Computed values

r²SCAN+rVV10 gives Hf₀.₅Zr₀.₅O₂, tetragonal, S.G. P42/nmc, cation sites 3.12% Ba and 6.25% Ta (relaxed lattice parameters and positions (zero stress), one Zr₁₅Hf₁₄Ta₂BaO₆₄ SQS, no configurational averaging) (remark: this method missed its lab check; the tetragonal cell is distorted, and is tetragonal only on average) a mean static permittivity (at fixed strain) of 37.7, a lowest principal static permittivity (at fixed strain) of 19.7, a middle principal static permittivity (at fixed strain) of 43.3 and a highest principal static permittivity (at fixed strain) of 50.2.

GGA-PBEsol gives 6.25 cat.% Al-doped tetragonal (P42/nmc) ZrO₂ with charge-compensating vacancies on 1.56% of the oxygen sites and the dopants filling consecutive cation planes perpendicular to the c axis of the polar phase (no external stress, supercell composition Zr₃₀Al₂O₆₃) (remark: the same calculation in r2SCAN+rVV10 missed its lab check) a mean static permittivity (at fixed strain) of 43.9, a lowest principal static permittivity (at fixed strain) of 21.1, a middle principal static permittivity (at fixed strain) of 51.1 and a highest principal static permittivity (at fixed strain) of 59.6.

r²SCAN+rVV10 with PBEsol's Born charges and ε∞ gives perovskite CaTiO3 with 1 In for Ti and 1 interstitial H in 8 formula units (lowest arrangement found, stress-free, space group P1, pseudocubic axes a ≤ b ≤ c, single domain at 0 K and fixed strain) (remark: this method missed its lab check; the cell is polar, so this may be a frozen ferroelectric's response; r2SCAN+rVV10 overestimates undoped CaTiO3's permittivity) a mean static permittivity of 112, a static permittivity along a of 71.5, a static permittivity along b of 213 and a static permittivity along c of 49.7.

r²SCAN+rVV10 gives ZrO₂ with the monoclinic P21/c structure, Y acceptors on 12.5% of the cation sublattice, O-site vacancies (3.12%) providing charge compensation (on a (001) polar-phase template at 0% epitaxial strain, in its own energetically favored orientation, one Zr₂₈Y₄O₆₂ quasirandom configuration) (remark: not checked against measurements) a mean static permittivity (at fixed strain) of 19.2, a static permittivity normal to the film (at fixed strain, with its long axis along the film's normal and its twofold axis in the film's plane) of 16.7, a mean optical permittivity of 4.72, a lowest principal static permittivity (at fixed strain) of 16.5, a middle principal static permittivity (at fixed strain) of 20.2 and a highest principal static permittivity (at fixed strain) of 21.0.